First-principles data

With HSE06, we obtain for interstitial Ga atom in the vicinity of the a-Al2O3/a-InGa3Zn2O8 interface (6.7 Å into the amorphous InGa3Zn2O8 from interface 1, bonded to 5 O at charge +3) (remark: one site in one model; shallow levels aren't counted; includes a wider rearrangement of the stack; the defect moves or rebonds away from this site) a stable charge q between the valence and conduction band edges of a-InGa3Zn2O8 of 3 e.